Calculated properties

gaseous In(NMe2)2, name: bis(dimethylamido)indium | r2SCAN-D4//ωB97X-D3(BJ) (remark: not checked against measurements; a ground state's spin is unsure) | IE_ad 6.55 eV